1. ZrTa3C4 (R-3m): DFT-r2SCAN volumetric mass density 12.28 g/cm3, energy relative to competing phases 4 meV/atom, cohesive energy per atom 8.29 eV atom⁻¹, Fermi-level density of states 0.28 per eV per atom
2. RbTl2Bi (Fm-3m): G0W0@HSE06 with spin-orbit coupling energy margin of the topological classification (G0W0) 0.74 eV
3. K2Na4Be2O5(110) surface (P42/mnm): DFT-r2SCAN γ_surf 0.68 J/m^2
4. Li2GeTe3 (Cc): DFT-r2SCAN volumetric mass density 4.26 g/cm3, energy relative to competing phases 22 meV/atom, cohesive energy per atom 2.92 eV atom⁻¹
5. Fe2MnGa(112) surface (I4/mmm): DFT-r2SCAN workfunction 4.53 eV
6. Sr2FeAlO6 (Fm-3m): r2SCANh calculated energy band gap 0.93 eV
7. C6H5N3 (P21/c): DFT-HSE06 calculated E_g (direct) 4.71 eV
8. Fe13Rh3(001) surface (P4/mmm): DFT-r2SCAN γ_surf 2.57 J/m^2
9. ThWB4(221) surface (Cmmm): DFT-r2SCAN workfunction 3.68 eV
10. MgGa2GeN4 (I-42m): r2SCAN+rVV10 modulus of rigidity 100 GPa, elastic modulus (E) 254 GPa
11. Al4CO4 (Cmc21): diffusion Monte Carlo on cohesion (with LDA's fixed nodes) DMC cohesive energy 6.16 eV atom⁻¹
12. Ca4H6O (P63mc): DFT-HSE06 calculated E_g (direct) 4.55 eV, volumetric mass density 1.94 g/cm3, energy relative to competing phases 72 meV/atom
13. NaCdAs (P4/nmm): DFT-HSE06 calculated energy band gap 0.44 eV
14. Zn3SeS2 (Cc): DFT-r2SCAN V/N 20.6 Å³ per atom
15. BiInS (C2/m): G0W0@r2SCAN (with r2SCAN's spin-orbit coupling added) calculated E_g^dir (G0W0+SOC) 0.44 eV, calculated G₀W₀+SOC gap difference E_g(direct) − E_g(fundamental) 0.00 eV
16. FeCo (Fd-3m), double counting: fixed, bands: r2scan, kelvin: 600: r2SCAN+DMFT at 600 K with a fixed double counting, paramagnetic E_g (DMFT, paramagnetic) 0.0 eV, largest screened local moment along one axis from paramagnetic DMFT 1.96 μ_B, maximum instantaneous local moment along a single axis (DMFT) 2.43 μ_B [experimental value: FeCo (phase not stated): band gap = 0 eV (metallic, no gap)]